DFT results

formula	system	method	remark	log10 of the forward rate coefficient in s⁻¹ at 200 °C	log10 of the forward rate coefficient in s⁻¹ at 300 °C	log10 of the forward rate coefficient in s⁻¹ at 400 °C
reaction Al(CH<sub>3</sub>)<sub>3</sub>* → Al(CH<sub>3</sub>)<sub>2</sub>* + CH<sub>3</sub>* on Al/Co-terminated CoAl(110) precovered with 6.6 CO per nm²	supercell area of 0.91 nm²	harmonic transition-state theory on optB88-vdW//rev-vdW-DF2	the same calculation in rev-vdW-DF2 missed its lab check on clean surfaces' barriers; an adsorbed state may be short-lived; the layer rearranges into a higher form than its reference, and a lower one may exist; no saddle, as the path falls straight to the products; DFT didn't follow the whole path	10.0	10.2	10.3